TlF [P4/nmm] / r²SCAN+rVV10 and r²SCAN / vibrational frequency with the highest IR intensity: 87 cm-1 / band strength A of the most intense IR absorption: 362 km/mol / sum of IR intensities: 604 km/mol / highest longitudinal-optic (LO) polar mode frequency: 346 cm-1
KNbS2 [P6_3/mmc] / r2SCAN / vibrational frequency with the highest IR intensity: 194 cm-1 / band strength A of the most intense IR absorption: 119 km/mol / sum of IR intensities: 210 km/mol / highest longitudinal-optic (LO) polar mode frequency: 410 cm-1
olivine-type CaYGaO4 / r2SCAN / vibrational frequency with the highest IR intensity: 328 cm-1 / band strength A of the most intense IR absorption: 881 km/mol / sum of IR intensities: 4827 km/mol / highest longitudinal-optic (LO) polar mode frequency: 740 cm-1
MgZnO2 [Pmc2_1] / r2SCAN / vibrational frequency with the highest IR intensity: 429 cm-1 / band strength A of the most intense IR absorption: 567 km/mol / sum of IR intensities: 2003 km/mol / highest longitudinal-optic (LO) polar mode frequency: 671 cm-1
SrCaCo(PO4)2 [P-1] / PBEsol+U / vibrational frequency with the highest IR intensity: 918 cm-1 / band strength A of the most intense IR absorption: 951 km/mol / sum of IR intensities: 8375 km/mol / highest longitudinal-optic (LO) polar mode frequency: 1126 cm-1
Cu2CdSiSe3S [Cm] / r2SCAN / vibrational frequency with the highest IR intensity: 461 cm-1 / band strength A of the most intense IR absorption: 505 km/mol / sum of IR intensities: 1743 km/mol / highest longitudinal-optic (LO) polar mode frequency: 481 cm-1
NiO2 [P63mc] / r²SCAN+U+rVV10 and r²SCAN+U / vibrational frequency with the highest IR intensity: 601 cm-1 / band strength A of the most intense IR absorption: 1798 km/mol / sum of IR intensities: 1815 km/mol / highest longitudinal-optic (LO) polar mode frequency: 698 cm-1
MnCr2SnO6 [R3] / r²SCAN+U and HSE06 / vibrational frequency with the highest IR intensity: 480 cm-1 / band strength A of the most intense IR absorption: 2973 km/mol / sum of IR intensities: 7788 km/mol / highest longitudinal-optic (LO) polar mode frequency: 704 cm-1
TmBi2O4I [P4/mmm] / r2SCAN / vibrational frequency with the highest IR intensity: 256 cm-1 / band strength A of the most intense IR absorption: 4529 km/mol / sum of IR intensities: 7404 km/mol / highest longitudinal-optic (LO) polar mode frequency: 530 cm-1
InAlN2 [I-42d] / r2SCAN / vibrational frequency with the highest IR intensity: 589 cm-1 / band strength A of the most intense IR absorption: 1586 km/mol / sum of IR intensities: 3946 km/mol / highest longitudinal-optic (LO) polar mode frequency: 795 cm-1
BiCdO2Cl [P21/m] / r²SCAN+rVV10 and r²SCAN / vibrational frequency with the highest IR intensity: 310 cm-1 / band strength A of the most intense IR absorption: 1292 km/mol / sum of IR intensities: 3037 km/mol / highest longitudinal-optic (LO) polar mode frequency: 580 cm-1
BaInAsO [Pmc2_1] / r²SCAN+rVV10 and r²SCAN / vibrational frequency with the highest IR intensity: 300 cm-1 / band strength A of the most intense IR absorption: 493 km/mol / sum of IR intensities: 1992 km/mol / highest longitudinal-optic (LO) polar mode frequency: 517 cm-1
double perovskite Sr2LuBiO6 / r2SCAN / vibrational frequency with the highest IR intensity: 259 cm-1 / band strength A of the most intense IR absorption: 1043 km/mol / sum of IR intensities: 7590 km/mol / highest longitudinal-optic (LO) polar mode frequency: 641 cm-1
MgInTiS4 [Imma] / r²SCAN+U and HSE06 / vibrational frequency with the highest IR intensity: 218 cm-1 / band strength A of the most intense IR absorption: 543 km/mol / sum of IR intensities: 3459 km/mol / highest longitudinal-optic (LO) polar mode frequency: 406 cm-1
SrV3O7 [Pnma] / PBEsol+U / vibrational frequency with the highest IR intensity: 543 cm-1 / band strength A of the most intense IR absorption: 2224 km/mol / sum of IR intensities: 6988 km/mol / highest longitudinal-optic (LO) polar mode frequency: 1052 cm-1
ZnAlON [Pmc21] / r2SCAN / vibrational frequency with the highest IR intensity: 547 cm-1 / band strength A of the most intense IR absorption: 688 km/mol / sum of IR intensities: 2986 km/mol / highest longitudinal-optic (LO) polar mode frequency: 904 cm-1
Sr3GeSe4 [Pmm2] / r²SCAN+rVV10 and r²SCAN / vibrational frequency with the highest IR intensity: 30 cm-1 / band strength A of the most intense IR absorption: 481 km/mol / sum of IR intensities: 2118 km/mol / highest longitudinal-optic (LO) polar mode frequency: 209 cm-1
BaAl2Te4 [I422] / r²SCAN+rVV10 and r²SCAN / vibrational frequency with the highest IR intensity: 286 cm-1 / band strength A of the most intense IR absorption: 945 km/mol / sum of IR intensities: 1823 km/mol / highest longitudinal-optic (LO) polar mode frequency: 331 cm-1
NiSiF6 [R-3] / r²SCAN+U and HSE06 / vibrational frequency with the highest IR intensity: 701 cm-1 / band strength A of the most intense IR absorption: 1365 km/mol / sum of IR intensities: 2867 km/mol / highest longitudinal-optic (LO) polar mode frequency: 857 cm-1
EuSO4 [Pnma] / r²SCAN and HSE06 / vibrational frequency with the highest IR intensity: 1054 cm-1 / band strength A of the most intense IR absorption: 895 km/mol / sum of IR intensities: 3437 km/mol / highest longitudinal-optic (LO) polar mode frequency: 1258 cm-1
CeZrF7 [P21] / r²SCAN+U and HSE06 / vibrational frequency with the highest IR intensity: 479 cm-1 / band strength A of the most intense IR absorption: 830 km/mol / sum of IR intensities: 3854 km/mol / highest longitudinal-optic (LO) polar mode frequency: 625 cm-1
KMnF3 [Pnma] / r²SCAN+U and HSE06 / vibrational frequency with the highest IR intensity: 398 cm-1 / band strength A of the most intense IR absorption: 185 km/mol / sum of IR intensities: 1098 km/mol / highest longitudinal-optic (LO) polar mode frequency: 491 cm-1
LaO(NO3) [Pcca] / r²SCAN+rVV10 and r²SCAN / vibrational frequency with the highest IR intensity: 1564 cm-1 / band strength A of the most intense IR absorption: 1145 km/mol / sum of IR intensities: 4463 km/mol / highest longitudinal-optic (LO) polar mode frequency: 1635 cm-1
Bi2MgF12 [P-1] / r²SCAN+rVV10 and r²SCAN / vibrational frequency with the highest IR intensity: 543 cm-1 / band strength A of the most intense IR absorption: 554 km/mol / sum of IR intensities: 2829 km/mol / highest longitudinal-optic (LO) polar mode frequency: 624 cm-1
Hf(SeO3)2 [P2_1/c] / r2SCAN / vibrational frequency with the highest IR intensity: 691 cm-1 / band strength A of the most intense IR absorption: 2420 km/mol / sum of IR intensities: 8745 km/mol / highest longitudinal-optic (LO) polar mode frequency: 916 cm-1
spinel Co3Se4 / r²SCAN and HSE06 / vibrational frequency with the highest IR intensity: 293 cm-1 / band strength A of the most intense IR absorption: 92.5 km/mol / sum of IR intensities: 291 km/mol / highest longitudinal-optic (LO) polar mode frequency: 294 cm-1
MgHgS2 [I-42d] / r2SCAN / vibrational frequency with the highest IR intensity: 312 cm-1 / band strength A of the most intense IR absorption: 402 km/mol / sum of IR intensities: 1462 km/mol / highest longitudinal-optic (LO) polar mode frequency: 391 cm-1
X1-Y2SiO5 / r2SCAN / vibrational frequency with the highest IR intensity: 1003 cm-1 / band strength A of the most intense IR absorption: 645 km/mol / sum of IR intensities: 6425 km/mol / highest longitudinal-optic (LO) polar mode frequency: 1067 cm-1
half-Heusler ThRhSb / r²SCAN+rVV10 and r²SCAN / vibrational frequency with the highest IR intensity: 121 cm-1 / band strength A of the most intense IR absorption: 382 km/mol / sum of IR intensities: 522 km/mol / highest longitudinal-optic (LO) polar mode frequency: 162 cm-1
Li8NbO6 [P-1] / r²SCAN and HSE06 / vibrational frequency with the highest IR intensity: 538 cm-1 / band strength A of the most intense IR absorption: 1860 km/mol / sum of IR intensities: 9423 km/mol / highest longitudinal-optic (LO) polar mode frequency: 800 cm-1
CuRhGeS4 [Imma] / r2SCAN / vibrational frequency with the highest IR intensity: 257 cm-1 / band strength A of the most intense IR absorption: 195 km/mol / sum of IR intensities: 1103 km/mol / highest longitudinal-optic (LO) polar mode frequency: 398 cm-1
BaSc2F8 [C2] / r2SCAN / vibrational frequency with the highest IR intensity: 495 cm-1 / band strength A of the most intense IR absorption: 870 km/mol / sum of IR intensities: 4186 km/mol / highest longitudinal-optic (LO) polar mode frequency: 633 cm-1